DFT results

At the rVV10 level, triclinic C18H10Cl2O2S2 in P-1 (at 4.5 GPa) (remark: doubtful: the cell isn't fully relaxed) shows a CBM effective mass of 4.21 m_0. At the DFT-PBEsol level, LuAlCl6 in C2 (remark: doubtful) shows a CBM effective mass of 1.30 m_0. According to r2SCAN+rVV10, tetragonal ordered In0.25Ga0.75P in P-4m2 (remark: doubtful) has a CBM effective mass of 0.20 m_0. At the DFT-PBEsol level, monoclinic francium cesium gold selenide FrCsAu6Se4 in C2/m (+2.4% biaxial strain parallel to (010)) (remark: doubtful) shows a CBM effective mass of 0.33 m_0. According to DFT (r2SCAN), cubic titanium manganese iridium germanide TiMnIrGe in F-43m has a CBM effective mass of 0.55 m_0. At the rev-vdW-DF2 level, monoclinic C7H5As in Pc shows a CBM effective mass of 2.05 m_0. At the DFT (r2SCAN) level, cubic IrSbTe in P2_13 (+2% biaxial strain parallel to (111)) (remark: doubtful: two programs disagree under PBEsol) shows a CBM effective mass of 0.72 m_0. According to rev-vdW-DF2, ZrP2O6Cl2 in P-3m1 (remark: doubtful) has a CBM effective mass of 1.27 m_0. According to r2SCAN+D3(BJ), hexagonal zirconium sulfide ZrS2 in P6_3mc (-0.5% biaxial strain parallel to (0001)) (remark: doubtful: the result may have an error that comes from the set-up or the analysis) has a CBM effective mass of 0.74 m_0. According to HSEsol, KGaBr6 in P1 (remark: doubtful) has a CBM effective mass of 1.85 m_0. According to DFT-PBEsol, Cu2InBS4 in I-4 has a CBM effective mass of 0.19 m_0. At the hybrid DFT (HSE06) level, monoclinic AuCuCaGeS4 in C2 shows a CBM effective mass of 0.84 m_0.